{"compound": "W3Lu2Ba6O18", "space_group": "R-3m", "system": "temperature: 600 K", "method": "DFT-r2SCAN", "lattice thermal conductivity κ_L [W/(m K)]": 1.5, "lattice contribution to thermal conductivity in the isotopically pure limit [W/(m K)]": 1.5, "polycrystalline lattice thermal conductivity (100 nm grain size) [W/(m K)]": 1.4, "phonon thermal diffusivity D_ph [mm²/s]": 0.58, "heat capacity at constant volume (C_v) [MJ/(m³ K)]": 2.67, "mode-heat-capacity-weighted average anharmonic linewidth as a percentage of frequency": 5.4}